Relaxed structures from a DFT study of Re on Si's site in SiC (P63mc)

They can include metastable forms and reference structures, such as a clean host or a free molecule. Learned potentials proposed many of the starting structures, and made any amorphous part.

A periodic cell (C200ReSi199, charge +1, net moment 2 μB), relaxed in r2SCAN:
400
Lattice="15.3893 0 0 -7.6947 13.3275 0 0 0 20.1545" pbc="T T T"
Si -0.001 0 -0.001
Si 3.077 0 -0.001
Si 6.156 0 -0.001
Si 9.234 0.001 -0.001
Si 12.31 0.001 -0.001
Si -1.54 2.666 -0.001
Si 1.538 2.666 -0.001
Si 4.616 2.666 -0.001
Si 7.695 2.666 -0.001
Si 10.772 2.666 -0.001
Si -3.079 5.331 -0.001
Si -0.001 5.332 -0.001
Si 3.077 5.332 -0.001
Si 6.156 5.332 -0.001
Si 9.233 5.331 -0.001
Si -4.617 7.996 -0.001
Si -1.539 7.996 -0.001
Si 1.539 7.997 -0.001
Si 4.616 7.997 -0.001
Si 7.694 7.996 -0.001
Si -6.157 10.662 -0.001
Si -3.078 10.662 -0.001
Si 0 10.662 -0.002
Si 3.077 10.662 -0.001
Si 6.155 10.662 -0.001
C -0.001 0 1.889
C 3.077 0 1.889
C 6.155 0 1.889
C 9.233 0.001 1.888
C 12.31 0.001 1.888
C -1.54 2.666 1.888
C 1.539 2.666 1.889
C 4.616 2.666 1.889
C 7.695 2.666 1.888
C 10.772 2.666 1.889
C -3.079 5.331 1.889
C -0.001 5.332 1.888
C 3.077 5.332 1.887
C 6.156 5.332 1.888
C 9.233 5.331 1.889
C -4.617 7.996 1.888
C -1.539 7.996 1.888
C 1.539 7.997 1.888
C 4.616 7.997 1.888
C 7.694 7.996 1.888
C -6.156 10.662 1.889
C -3.078 10.662 1.889
C 0 10.662 1.887
C 3.077 10.662 1.888
C 6.155 10.662 1.887
Si -0.002 1.778 2.516
Si 3.077 1.777 2.516
Si 6.156 1.778 2.516
Si 9.234 1.777 2.517
Si 12.31 1.777 2.517
Si -1.54 4.443 2.517
Si 1.538 4.445 2.515
Si 4.616 4.445 2.515
Si 7.694 4.443 2.517
Si 10.772 4.443 2.518
Si -3.078 7.108 2.517
Si 0 7.109 2.517
Si 3.077 7.109 2.517
Si 6.155 7.109 2.517
Si 9.233 7.108 2.517
Si -4.617 9.773 2.516
Si -1.538 9.773 2.515
Si 1.539 9.774 2.517
Si 4.616 9.774 2.517
Si 7.693 9.773 2.515
Si -6.156 12.439 2.516
Si -3.078 12.439 2.516
Si 0.001 12.439 2.515
Si 3.077 12.439 2.517
Si 6.154 12.439 2.515
C -0.001 1.778 4.413
C 3.077 1.778 4.417
C 6.156 1.778 4.413
C 9.233 1.777 4.414
C 12.311 1.777 4.414
C -1.539 4.443 4.414
C 1.539 4.446 4.411
C 4.616 4.446 4.411
C 7.694 4.443 4.414
C 10.772 4.443 4.415
C -3.078 7.108 4.414
C 0 7.109 4.413
C 3.077 7.109 4.414
C 6.154 7.109 4.413
C 9.233 7.108 4.414
C -4.617 9.773 4.413
C -1.537 9.773 4.411
C 1.539 9.774 4.414
C 4.616 9.774 4.414
C 7.691 9.773 4.411
C -6.156 12.439 4.417
C -3.078 12.439 4.417
C 0.002 12.438 4.411
C 3.077 12.439 4.413
C 6.153 12.438 4.411
Si 3.077 0 5.031
Si 6.161 -0.001 5.026
Si 9.235 0 5.034
Si 12.309 0 5.034
Si 15.383 -0.001 5.026
Si -1.541 2.667 5.034
Si 1.536 2.672 5.026
Si 4.618 2.672 5.026
Si 7.696 2.667 5.034
Si 10.772 2.666 5.036
Si -3.079 5.331 5.036
Si -0.001 5.333 5.034
Si 3.077 5.334 5.034
Si 6.156 5.333 5.034
Si 9.233 5.331 5.036
Si -4.617 7.995 5.034
Si -1.538 7.996 5.034
Si 1.539 7.997 5.035
Si 4.616 7.997 5.035
Si 7.693 7.995 5.034
Si -3.075 10.658 5.026
Si 0.002 10.661 5.034
Si 3.077 10.662 5.035
Si 6.153 10.661 5.034
Si 9.229 10.658 5.026
C 9.235 -0.001 6.925
C 12.309 -0.001 6.925
C -1.541 2.666 6.927
C 1.536 2.676 6.918
C 4.619 2.676 6.918
C 7.695 2.666 6.927
C 10.772 2.666 6.927
C -3.078 5.331 6.927
C -0.001 5.334 6.925
C 3.077 5.333 6.926
C 6.155 5.334 6.925
C 9.233 5.331 6.927
C -4.617 7.996 6.927
C -1.537 7.996 6.925
C 1.539 7.997 6.926
C 4.616 7.997 6.926
C 7.692 7.996 6.925
C -3.071 10.655 6.918
C 0.001 10.662 6.926
C 3.077 10.662 6.926
C 6.154 10.662 6.926
C 9.225 10.655 6.918
C -1.53 13.325 6.918
C 7.684 13.325 6.918
C 3.077 0 6.953
Si 1.511 0.905 7.517
Si 4.644 0.905 7.517
Si -4.617 11.519 7.517
Si 7.703 0.89 7.552
Si 10.772 0.889 7.555
Si 13.841 0.89 7.552
Si -0.006 3.562 7.552
Si 3.077 3.56 7.551
Si 6.161 3.562 7.552
Si 9.235 3.555 7.556
Si 12.309 3.555 7.556
Si -1.54 6.22 7.555
Si 1.538 6.222 7.556
Si 4.617 6.222 7.556
Si 7.694 6.22 7.555
Si 10.772 6.218 7.556
Si -3.075 8.877 7.552
Si 0.001 8.884 7.556
Si 3.077 8.885 7.556
Si 6.154 8.884 7.556
Si 9.229 8.877 7.552
Si -1.535 11.548 7.551
Si 7.689 11.548 7.551
Si 1.541 11.55 7.556
Si 4.614 11.55 7.556
C 1.444 0.943 9.421
C 4.71 0.943 9.421
C -4.617 11.442 9.421
C 7.713 0.892 9.451
C 10.772 0.891 9.452
C 13.831 0.892 9.451
C -0.013 3.569 9.451
C 3.077 3.56 9.452
C 6.167 3.569 9.451
C 9.235 3.556 9.453
C 12.309 3.556 9.453
C -1.541 6.219 9.452
C 1.538 6.222 9.453
C 4.617 6.222 9.453
C 7.696 6.219 9.452
C 10.772 6.217 9.453
C -3.071 8.867 9.451
C 0.001 8.884 9.453
C 3.077 8.885 9.453
C 6.153 8.884 9.453
C 9.226 8.867 9.451
C -1.535 11.548 9.452
C 7.689 11.548 9.452
C 1.541 11.55 9.453
C 4.614 11.55 9.453
Re 3.077 0 10.025
Si 1.524 2.715 10.089
Si 4.631 2.715 10.089
Si 7.702 2.67 10.079
Si 10.772 2.667 10.078
Si 13.842 2.67 10.079
Si -0.004 5.343 10.08
Si 3.077 5.343 10.079
Si 6.158 5.343 10.08
Si 9.234 5.331 10.078
Si 12.31 5.331 10.078
Si -1.531 7.989 10.08
Si 1.54 7.998 10.078
Si 4.614 7.998 10.078
Si 7.686 7.989 10.08
Si 10.772 7.988 10.079
Si -3.043 10.626 10.089
Si 9.198 10.626 10.089
Si 0.01 10.657 10.079
Si 3.077 10.66 10.078
Si 6.145 10.657 10.079
Si -1.49 13.316 10.089
Si 1.55 13.325 10.08
Si 4.605 13.325 10.08
Si 7.645 13.316 10.089
C 3.077 0 12.019
C 6.162 0 11.97
C 9.236 0 11.968
C 12.308 0 11.968
C 15.382 0 11.97
C -1.54 2.666 11.966
C 1.536 2.672 11.97
C 4.619 2.672 11.97
C 7.695 2.666 11.966
C 10.772 2.666 11.966
C -3.079 5.331 11.966
C -0.001 5.334 11.968
C 3.077 5.333 11.968
C 6.156 5.334 11.968
C 9.233 5.331 11.966
C -4.617 7.996 11.966
C -1.538 7.995 11.968
C 1.539 7.997 11.967
C 4.616 7.997 11.967
C 7.692 7.995 11.968
C -3.074 10.657 11.97
C 0.001 10.662 11.968
C 3.077 10.662 11.967
C 6.154 10.662 11.968
C 9.229 10.657 11.97
Si -0.006 1.78 12.603
Si 3.077 1.809 12.617
Si 6.16 1.78 12.603
Si 9.235 1.778 12.599
Si 12.309 1.778 12.599
Si -1.541 4.445 12.599
Si 7.695 4.445 12.599
Si 10.772 4.443 12.599
Si 1.536 4.453 12.605
Si 4.618 4.453 12.605
Si -3.078 7.107 12.599
Si 0.001 7.109 12.601
Si 3.077 7.111 12.6
Si 6.154 7.109 12.601
Si 9.232 7.107 12.599
Si -4.617 9.768 12.602
Si -1.532 9.767 12.605
Si 1.541 9.773 12.6
Si 4.614 9.773 12.6
Si 7.686 9.767 12.605
Si -6.184 12.424 12.617
Si -3.051 12.424 12.617
Si 0.01 12.436 12.605
Si 3.077 12.438 12.601
Si 6.145 12.436 12.605
C 0 1.777 14.494
C 3.077 1.782 14.502
C 6.155 1.777 14.494
C 9.233 1.777 14.493
C 12.311 1.777 14.493
C -1.539 4.443 14.493
C 1.538 4.445 14.496
C 4.617 4.445 14.496
C 7.694 4.443 14.493
C 10.772 4.443 14.493
C -3.078 7.108 14.493
C 0 7.109 14.494
C 3.077 7.109 14.494
C 6.155 7.109 14.494
C 9.233 7.108 14.493
C -4.617 9.774 14.494
C -1.538 9.773 14.496
C 1.539 9.774 14.494
C 4.616 9.774 14.494
C 7.693 9.773 14.496
C -6.16 12.437 14.502
C -3.075 12.437 14.502
C 0.001 12.439 14.496
C 3.077 12.439 14.494
C 6.153 12.439 14.496
Si 3.077 0 15.121
Si 6.16 0.002 15.123
Si 9.235 0.001 15.12
Si 12.309 0.001 15.12
Si 15.383 0.002 15.123
Si 1.535 2.67 15.123
Si 4.62 2.67 15.123
Si 7.696 2.667 15.119
Si 10.772 2.667 15.118
Si 13.848 2.667 15.119
Si -3.079 5.331 15.118
Si -0.002 5.333 15.12
Si 3.077 5.334 15.12
Si 6.157 5.333 15.12
Si 9.234 5.331 15.118
Si -1.539 7.995 15.12
Si 1.539 7.997 15.119
Si 4.616 7.997 15.119
Si 7.694 7.995 15.12
Si 10.772 7.995 15.119
Si -3.077 10.657 15.123
Si 0.002 10.661 15.12
Si 3.077 10.662 15.119
Si 6.153 10.661 15.12
Si 9.232 10.657 15.123
C -0.001 0.001 17.008
C 3.077 0 17.006
C 6.156 0.001 17.008
C 9.233 0.001 17.006
C 12.311 0.001 17.006
C -1.54 2.666 17.006
C 1.538 2.666 17.008
C 4.617 2.666 17.008
C 7.694 2.666 17.006
C 10.772 2.666 17.005
C -3.078 5.331 17.005
C -0.001 5.331 17.006
C 3.077 5.332 17.007
C 6.156 5.331 17.006
C 9.233 5.331 17.005
C -4.617 7.997 17.006
C -1.54 7.997 17.006
C 1.538 7.997 17.006
C 4.616 7.997 17.006
C 7.694 7.997 17.006
C -6.156 10.662 17.008
C -3.078 10.662 17.008
C 0 10.662 17.007
C 3.077 10.662 17.006
C 6.155 10.662 17.007
Si 1.538 0.889 17.638
Si 4.617 0.889 17.638
Si 7.695 0.89 17.638
Si 10.772 0.89 17.637
Si 13.849 0.89 17.638
Si -0.002 3.555 17.638
Si 3.077 3.555 17.638
Si 6.156 3.555 17.638
Si 9.234 3.555 17.636
Si 12.31 3.555 17.636
Si -1.54 6.22 17.637
Si 1.538 6.22 17.637
Si 4.617 6.22 17.637
Si 7.695 6.22 17.637
Si 10.772 6.219 17.636
Si -3.078 8.884 17.638
Si 0 8.885 17.637
Si 3.077 8.885 17.637
Si 6.155 8.885 17.637
Si 9.233 8.884 17.638
Si -4.617 11.55 17.638
Si -1.538 11.55 17.638
Si 1.539 11.551 17.637
Si 4.616 11.551 17.637
Si 7.693 11.55 17.638
C 1.539 0.889 19.532
C 4.616 0.889 19.532
C 7.694 0.889 19.532
C 10.772 0.889 19.531
C 13.85 0.889 19.532
C -0.001 3.554 19.532
C 3.077 3.555 19.532
C 6.155 3.554 19.532
C 9.233 3.554 19.531
C 12.311 3.554 19.531
C -1.54 6.22 19.531
C 1.538 6.22 19.531
C 4.616 6.22 19.531
C 7.694 6.22 19.531
C 10.772 6.22 19.531
C -3.078 8.885 19.532
C -0.001 8.885 19.531
C 3.077 8.885 19.531
C 6.155 8.885 19.531
C 9.233 8.885 19.532
C -4.617 11.551 19.532
C -1.539 11.551 19.532
C 1.539 11.551 19.531
C 4.616 11.551 19.531
C 7.694 11.551 19.532

A periodic cell (C200ReSi199, net moment 1 μB), relaxed in r2SCAN:
400
Lattice="15.3893 0 0 -7.6947 13.3275 0 0 0 20.1545" pbc="T T T"
Si 0 0 -0.001
Si 9.233 -0.001 -0.001
Si 12.311 0 0
Si -1.538 2.665 0
Si 1.539 2.665 -0.001
Si 10.773 2.665 0
Si -3.077 5.331 0
Si 0 5.331 0
Si 3.078 5.332 0
Si 9.234 5.331 0
Si -1.538 7.997 -0.001
Si 1.534 7.998 -0.001
Si -0.001 10.663 -0.002
Si 3.074 10.666 -0.002
Si 6.155 10.662 0
C 6.164 5.232 1.842
C 7.784 8.039 1.843
C 0 0.001 1.889
C 3.079 -0.001 1.887
C 9.233 -0.001 1.888
C 12.311 0.001 1.89
C 4.612 2.65 1.884
C 7.705 2.643 1.885
C -1.538 2.665 1.889
C 1.538 2.665 1.889
C 10.775 2.664 1.89
C -3.075 5.33 1.89
C -0.001 5.331 1.89
C 3.076 5.329 1.89
C 9.239 5.328 1.892
C -4.592 7.999 1.885
C -1.539 7.998 1.888
C 1.515 8.002 1.888
C 4.534 8.044 1.866
C -6.144 10.674 1.884
C -3.076 10.664 1.887
C -0.004 10.664 1.887
C 3.061 10.68 1.888
C 6.156 10.665 1.89
C -1.539 13.325 1.887
Si 0 1.777 2.52
Si 3.075 1.772 2.519
Si 6.157 1.771 2.519
Si 9.239 1.769 2.52
Si 12.313 1.777 2.52
Si -1.538 4.441 2.52
Si 1.536 4.44 2.52
Si 4.604 4.421 2.518
Si 7.714 4.41 2.524
Si 10.777 4.44 2.521
Si -3.068 7.107 2.52
Si -0.01 7.109 2.521
Si 3.043 7.107 2.521
Re 6.167 7.101 2.55
Si 9.272 7.107 2.524
Si -4.611 9.775 2.519
Si -1.54 9.774 2.518
Si 1.53 9.778 2.521
Si 4.6 9.804 2.52
Si 7.707 9.796 2.518
Si -6.153 12.444 2.519
Si -3.077 12.439 2.518
Si -0.001 12.439 2.518
Si 3.072 12.447 2.521
Si 6.156 12.443 2.52
C -0.001 1.777 4.416
C 3.076 1.777 4.415
C 6.155 1.777 4.415
C 9.233 1.778 4.416
C 12.311 1.778 4.416
C -1.54 4.443 4.416
C 1.537 4.443 4.416
C 4.614 4.441 4.414
C 7.69 4.443 4.419
C 10.771 4.444 4.417
C -3.079 7.108 4.416
C -0.005 7.108 4.417
C 3.068 7.112 4.419
C 9.23 7.112 4.419
C -4.617 9.774 4.415
C -1.541 9.774 4.415
C 1.535 9.776 4.416
C 4.608 9.78 4.418
C 7.695 9.777 4.414
C -6.156 12.441 4.415
C -3.079 12.44 4.415
C -0.001 12.44 4.415
C 3.075 12.443 4.417
C 6.154 12.44 4.416
C 6.143 7.116 4.558
Si -0.001 0.001 5.039
Si 3.077 0 5.039
Si 6.155 0 5.038
Si 9.231 0.002 5.04
Si 12.31 0.002 5.039
Si -1.54 2.666 5.039
Si 1.538 2.666 5.039
Si 4.616 2.664 5.039
Si 7.693 2.665 5.041
Si 10.772 2.666 5.039
Si -3.079 5.331 5.039
Si -0.002 5.332 5.039
Si 3.076 5.334 5.04
Si 9.231 5.333 5.041
Si -4.617 7.998 5.041
Si -1.542 7.998 5.04
Si 1.531 7.999 5.041
Si -6.154 10.664 5.039
Si -3.079 10.663 5.038
Si -0.003 10.664 5.039
Si 3.072 10.667 5.04
Si 6.152 10.663 5.04
Si 6.145 5.321 5.063
Si 4.593 8.01 5.073
Si 7.698 8.011 5.063
C -0.001 0 6.928
C 3.077 0.001 6.928
C 6.155 0 6.928
C 9.232 0.001 6.929
C 12.31 0.001 6.929
C -1.54 2.666 6.928
C 1.538 2.666 6.928
C 4.616 2.665 6.929
C 7.694 2.664 6.931
C 10.772 2.666 6.929
C -3.079 5.332 6.929
C -0.001 5.332 6.929
C 3.077 5.332 6.929
C 9.233 5.332 6.93
C -4.616 7.998 6.931
C -1.54 7.998 6.929
C 1.535 7.999 6.931
C -6.155 10.663 6.929
C -3.079 10.663 6.928
C -0.002 10.663 6.929
C 3.074 10.664 6.931
C 6.155 10.662 6.929
C 6.155 5.32 6.951
C 4.606 8.003 6.953
C 7.704 8.003 6.951
Si 1.538 0.889 7.558
Si 4.616 0.888 7.559
Si 7.694 0.888 7.56
Si 10.772 0.889 7.559
Si 13.85 0.889 7.559
Si 6.155 3.548 7.57
Si -0.001 3.555 7.559
Si 3.077 3.554 7.559
Si 9.233 3.554 7.56
Si 12.311 3.554 7.559
Si -1.54 6.22 7.559
Si 1.538 6.221 7.559
Si 4.615 6.219 7.566
Si 7.695 6.219 7.565
Si 10.772 6.22 7.56
Si -3.078 8.886 7.56
Si -0.003 8.886 7.56
Si 3.069 8.89 7.57
Si 6.156 8.887 7.566
Si 9.239 8.888 7.57
Si -4.617 11.552 7.559
Si -1.54 11.551 7.559
Si 1.536 11.552 7.56
Si 4.615 11.551 7.559
Si 7.694 11.551 7.559
C 1.538 0.889 9.454
C 4.616 0.888 9.454
C 7.694 0.888 9.455
C 10.772 0.889 9.454
C 13.85 0.889 9.454
C 6.155 3.55 9.462
C -0.001 3.554 9.454
C 3.078 3.554 9.455
C 9.233 3.554 9.455
C 12.311 3.554 9.454
C -1.539 6.22 9.454
C 1.538 6.22 9.455
C 4.616 6.219 9.46
C 7.695 6.22 9.46
C 10.772 6.22 9.455
C -3.078 8.886 9.455
C -0.002 8.886 9.455
C 3.074 8.888 9.462
C 6.155 8.886 9.46
C 9.237 8.888 9.462
C -4.617 11.551 9.454
C -1.54 11.551 9.454
C 1.538 11.551 9.455
C 4.616 11.551 9.455
C 7.694 11.551 9.455
Si -0.001 0.001 10.077
Si 3.077 0 10.077
Si 6.155 0 10.077
Si 9.233 0 10.077
Si 12.311 0.001 10.077
Si -1.539 2.666 10.077
Si 1.538 2.666 10.077
Si 4.616 2.664 10.08
Si 7.695 2.664 10.08
Si 10.772 2.666 10.077
Si -3.078 5.331 10.077
Si -0.001 5.331 10.077
Si 3.077 5.331 10.079
Si 6.155 5.33 10.08
Si 9.234 5.331 10.079
Si -4.616 7.997 10.08
Si -1.54 7.997 10.078
Si 1.536 7.997 10.08
Si 4.615 7.997 10.08
Si 7.695 7.998 10.08
Si -6.155 10.664 10.08
Si -3.078 10.663 10.077
Si -0.001 10.663 10.078
Si 3.076 10.664 10.08
Si 6.155 10.663 10.079
C -0.001 0.001 11.966
C 3.077 0 11.966
C 6.155 0 11.966
C 9.234 0 11.966
C 12.311 0.001 11.966
C -1.539 2.666 11.966
C 1.538 2.666 11.966
C 4.615 2.665 11.968
C 7.695 2.665 11.968
C 10.773 2.666 11.966
C -3.078 5.331 11.966
C -0.001 5.331 11.966
C 3.077 5.331 11.968
C 6.155 5.331 11.968
C 9.234 5.331 11.967
C -4.616 7.996 11.968
C -1.539 7.997 11.966
C 1.538 7.996 11.968
C 4.616 7.997 11.968
C 7.695 7.997 11.968
C -6.156 10.663 11.968
C -3.078 10.662 11.966
C -0.001 10.662 11.967
C 3.077 10.663 11.968
C 6.155 10.663 11.968
Si -0.001 1.777 12.596
Si 3.077 1.777 12.596
Si 6.155 1.777 12.596
Si 9.234 1.777 12.596
Si 12.311 1.777 12.597
Si -1.539 4.442 12.597
Si 1.538 4.442 12.597
Si 4.616 4.442 12.597
Si 7.695 4.442 12.597
Si 10.773 4.442 12.597
Si -3.077 7.107 12.597
Si -0.001 7.108 12.597
Si 3.077 7.108 12.597
Si 6.155 7.108 12.597
Si 9.234 7.108 12.597
Si -4.617 9.774 12.596
Si -1.539 9.774 12.596
Si 1.538 9.774 12.597
Si 4.616 9.774 12.597
Si 7.694 9.774 12.597
Si -6.156 12.44 12.596
Si -3.078 12.439 12.596
Si 0 12.439 12.596
Si 3.078 12.44 12.597
Si 6.155 12.44 12.597
C 0 1.777 14.492
C 3.076 1.777 14.491
C 6.156 1.777 14.491
C 9.235 1.776 14.491
C 12.312 1.777 14.492
C -1.539 4.442 14.492
C 1.538 4.442 14.492
C 4.616 4.442 14.491
C 7.695 4.442 14.492
C 10.773 4.442 14.492
C -3.077 7.107 14.491
C 0 7.107 14.492
C 3.077 7.108 14.492
C 6.156 7.108 14.492
C 9.234 7.108 14.492
C -4.617 9.774 14.491
C -1.539 9.773 14.491
C 1.539 9.774 14.492
C 4.617 9.774 14.492
C 7.695 9.774 14.492
C -6.156 12.44 14.491
C -3.078 12.439 14.491
C 0 12.439 14.491
C 3.078 12.44 14.492
C 6.156 12.44 14.492
Si 0 0.001 15.115
Si 3.077 0 15.114
Si 6.156 0 15.114
Si 9.234 0 15.114
Si 12.312 0 15.115
Si -1.539 2.665 15.116
Si 1.538 2.665 15.115
Si 4.615 2.665 15.112
Si 7.696 2.664 15.112
Si 10.773 2.665 15.115
Si -3.077 5.331 15.115
Si 0 5.331 15.115
Si 3.077 5.331 15.114
Si 6.155 5.331 15.113
Si 9.235 5.33 15.113
Si -4.615 7.996 15.112
Si -1.539 7.996 15.114
Si 1.538 7.996 15.114
Si 4.616 7.997 15.113
Si 7.695 7.997 15.113
Si -6.156 10.664 15.112
Si -3.078 10.662 15.114
Si 0 10.662 15.114
Si 3.078 10.663 15.114
Si 6.156 10.663 15.114
C 0 0 17.005
C 3.078 0 17.003
C 6.156 0 17.002
C 9.234 0 17.003
C 12.312 0 17.005
C -1.539 2.665 17.005
C 1.539 2.665 17.005
C 4.615 2.663 16.999
C 7.698 2.663 16.999
C 10.773 2.665 17.005
C -3.077 5.331 17.005
C 0 5.331 17.005
C 3.077 5.33 17.003
C 6.156 5.329 17.002
C 9.236 5.33 17.002
C -4.613 7.995 16.999
C -1.538 7.996 17.003
C 1.537 7.996 17.002
C 4.615 7.997 17.002
C 7.696 7.998 17.002
C -6.155 10.665 16.999
C -3.077 10.662 17.002
C 0 10.662 17.003
C 3.078 10.664 17.002
C 6.156 10.663 17.003
Si 1.539 0.888 17.634
Si 4.617 0.887 17.632
Si 7.695 0.887 17.632
Si 10.773 0.888 17.635
Si 13.851 0.888 17.635
Si 6.157 3.546 17.622
Si 0 3.554 17.635
Si 3.078 3.554 17.633
Si 9.234 3.553 17.633
Si 12.312 3.554 17.635
Si -1.539 6.22 17.635
Si 1.539 6.22 17.635
Si 4.615 6.219 17.629
Si 7.697 6.218 17.628
Si 10.773 6.219 17.633
Si -3.076 8.885 17.632
Si -0.001 8.886 17.633
Si 3.074 8.887 17.629
Si 6.155 8.887 17.629
Si 9.241 8.888 17.622
Si -4.616 11.551 17.632
Si -1.539 11.551 17.633
Si 1.538 11.551 17.633
Si 4.616 11.551 17.635
Si 7.695 11.551 17.633
C 1.539 0.888 19.53
C 4.617 0.886 19.527
C 7.695 0.885 19.527
C 10.772 0.888 19.531
C 13.851 0.888 19.531
C 6.158 3.536 19.51
C 0 3.554 19.531
C 3.079 3.554 19.53
C 9.234 3.554 19.53
C 12.312 3.554 19.531
C -1.539 6.22 19.531
C 1.539 6.22 19.532
C 4.615 6.22 19.526
C 7.696 6.219 19.522
C 10.773 6.219 19.53
C -3.074 8.886 19.527
C -0.002 8.886 19.528
C 3.068 8.891 19.521
C 6.154 8.887 19.526
C 9.25 8.892 19.511
C 7.695 11.549 19.53
C -4.614 11.552 19.527
C -1.539 11.551 19.528
C 1.537 11.552 19.528
C 4.616 11.55 19.532
Si 4.617 2.661 20.148
Si 7.697 2.659 20.149
Si 6.154 5.312 20.117
Si -4.61 7.997 20.149
Si 4.606 8.003 20.134
Si 7.71 8.008 20.117
Si -6.151 10.665 20.148
Si 3.079 0 20.152
Si 6.156 -0.001 20.152
Si -3.077 10.663 20.152
